Calculated properties

DFT (PBE) predicts that an Al_Ge center (next to 4 Ge) in ordered Sn0.375Ge0.625 (R3, #146) (1 in 20) has a substitutional energy of 0.00 eV.

r2SCAN meta-GGA gives an Au_Cu center in intermetallic Be8Cu2MgCd (P-4m2, #115) (1 in 8) (remark: doubtful: it includes the strain energy of another functional's geometry) a substitutional energy of -0.40 eV.

MACE-MPA-0 (machine-learned potential) gives a Sn_Si center in orthorhombic TiNiSi (Pnma, #62) (1 in 8) a substitutional energy of 1.83 eV.

PET-MAD-S 1.6 (machine-learned potential) gives a S_Te center in SnGeSeTe (R3m, #160) (1 in 7) a substitutional energy of -0.21 eV.

WC predicts that a P_S center (next to 2 Cd and 4 Mg) in ordered Mg0.5Cd0.5S (P4/mmm, #123) (1 in 16) (remark: doubtful: it includes the strain energy of another functional's geometry) has a substitutional energy of 2.78 eV.

DFT (PBE) predicts that a N_O center (next to 1 Ir) in barium iridium oxide Ba2IrO4 (I4/mmm, #139) (1 in 20) (remark: doubtful: it includes the strain energy of another functional's geometry) has a substitutional energy of 3.79 eV.

optB88-vdW predicts that B substituting for Si in Sn2Ge5Si (P3m1) (1 in 4) (remark: doubtful) has a substitutional energy of 0.87 eV.

DFT (PBE) predicts that a B_Si center in ordered Ge0.875Si0.125 (P3m1, #156) (1 in 4) (remark: doubtful: it includes the strain energy of another functional's geometry) has a substitutional energy of 1.02 eV.